{"compound": "Ta3GaN", "space_group": "No. 63", "method": "PBEsol", "Debye temperature derived from elastic moduli [K]": 370.0}
{"compound": "Sc3SbSe2", "space_group": "No. 15", "method": "PBEsol", "Debye temperature derived from elastic moduli [K]": 345.4}
{"compound": "Nb3Ge", "space_group": "No. 63", "method": "PET-MAD-S 1.6 (machine-learned potential)", "Debye temperature derived from elastic moduli [K]": 276.4, "expt.": "Nb3Ge (Pm-3n): Debye temperature 302 K (calorimetric, crystalline, low-temperature limit)"}
{"compound": "SrMnTeO6", "space_group": "No. 149", "method": "PBEsol", "Debye temperature derived from elastic moduli [K]": 442.7}